Compound	Symmetry	Method	Density of states within about 0.4 eV of the Fermi level [states/eV per atom]
Zr₄GaSnC₂	P-6m2	HSE	0.259